BaMnN3 (space group Cmcm) was studied in HSE06 hybrid DFT, where its density of states within about 0.2 eV of the Fermi energy equals 0.221 states/eV per atom.
Within SCAN, TaCo3S4 (space group P-43m) (remark: not the ground state) is found to have a density of states within about 0.2 eV of the Fermi energy of 0.343 states/eV per atom, a spin polarisation in the vicinity of the Fermi level of -100 % and a maximum site-projected spin moment of 2.005 μ_B.
VRhGa (space group I4mm) was studied in DFT-LDA, where its density of states within about 0.2 eV of the Fermi energy equals 0.852 states/eV per atom and its average Fermi velocity equals 2.608 10⁵ m/s.
Within r²SCAN+D3(BJ), Si5C (space group I-4m2) (+1.5% biaxial strain in the (001) plane) is found to have a density of states within about 0.2 eV of the Fermi energy of 0.026 states/eV per atom.